Simulation summary

| crystal | space group | theory | result |
|---|---|---|---|
| Ca2MnO6W | P2_1/c | r2SCAN+U | paramagnetic Curie–Weiss temperature -45 K |
| AsBBaF10 | Pnma | r2SCAN shifted to the HSE06 gap | photon energy at which the direct absorption coefficient reaches 1 μm⁻¹ 8.91 eV; calculated E_onset − E_g 0.76 eV; photon energy at which the direct absorption coefficient reaches 10 μm⁻¹ 9.30 eV; coefficient of direct absorption for 589 nm light 0.00 per μm; maximum theoretical PV efficiency for a 0.5-micrometer-thick absorber (direct absorption only) 0.0 % |